Calculated properties

With optPBE-vdW, we obtain for the (11-20) surface of Ca2LuSbO6 (R-3) (5.7 Å film) an electron affinity of 3.40 eV. Calculations on the Sc2CS (11-20) surface (P6_3/mmc, no. 194) (3.4 Å film) with SevenNet-l3i5 (machine-learned potential) yield a surface energy per unit area of 1.23 J/m2.